First-principles data

Crystal	Case	Theory	Product Si-H bond length (new bond) [Å]
Si(111), with one H on each top Si atom	etch step (*Si)GeH2F + HCl(g) → *SiH + GeH2ClF(g) (HCl breaking the last Ge-Si back bond), 1.15 nm² cell	r²SCAN+rVV10	1.50